Computed values

DFT-PBEsol gives a (11-20)-oriented film of CdInPSe (ca. 8 Å thick, in the ordered crystal's own setting, outermost P sites occupied by As) an ionisation energy of 5.35 eV.
hybrid DFT (HSE06) gives a (010)-oriented surface of double perovskite Sr2LuBiO6 (t_film = 8.9 Å) an ionisation energy of 6.48 eV.
HSEsol gives a (010)-oriented surface of Cd3HgS3Se [Cm] (t_film = 8.4 Å) an ionisation energy of 6.50 eV.
DFT-PBEsol predicts that a (10-10)-oriented surface of HgPo (mercury polonide) [P3121] (t_film = 13.3 Å) has an ionisation energy of 4.48 eV.